Calculated properties

compound & symmetry & case & method & remark & result \\
\hline
MgO & Fm-3m & B on Mg's site next to Ti on Mg's site, charge -1, spin 1, about Cs symmetry, nucleus: Mg with 6 O at 1.96 to 2.14 Å, 6.64 Å from the atom with the most spin & DD-PBE0 on HSE06 geometries & - & magnesium-25 quadrupole coupling constant eQV_zz/h -9.33 MHz; spin-up minus spin-down electron count in the atom's Voronoi cell 0.003 electrons \\
sapphire (aluminum(III) oxide) & - & Mg–F defect pair (MgAl–FO), charge -1, spin 1/2, about C1 symmetry, nucleus: Mg with 1 F at 1.94 Å and 5 O at 1.95 to 2.16 Å, part of the defect, 3.49 Å from the atom with the most spin & PBEsol on HSE06 geometries & this charge is never the stable one & magnesium-25 quadrupole coupling constant eQV_zz/h 7.43 MHz; spin-up minus spin-down electron count in the atom's Voronoi cell 0.047 electrons \\
baddeleyite-type hafnium(IV) oxide & - & W–Mg defect pair (WHf–MgHf), charge +1, spin 1/2, about C1 symmetry, nucleus: Mg with 7 O at 2.01 to 2.41 Å, part of the defect, 2.16 Å from the atom with the most spin & HSE & this charge is never the stable one & magnesium-25 quadrupole coupling constant eQV_zz/h 4.56 MHz; η 0.48; spin-up minus spin-down electron count in the atom's Voronoi cell -0.003 electrons; l = 0 projected spin population in the atom's PAW sphere -0.001 electrons; site-projected net spin of p character (PAW sphere) -0.001 electrons \\
4H-SiC & P63mc & Mg on Si's site next to Si on C's site, 4H polytype, charge +1, spin 1/2, on the hexagonal site of Si and the quasi-cubic site of C, about Cs symmetry, nucleus: Mg with 6 C at 1.97 to 2.59 Å and 5 Si at 2.32 to 2.54 Å, part of the defect, 2.46 Å from the atom with the most spin & DD-PBE0 on HSE06 geometries & this charge is never the stable one & magnesium-25 quadrupole coupling constant eQV_zz/h -10.1 MHz; spin-up minus spin-down electron count in the atom's Voronoi cell 0.004 electrons \\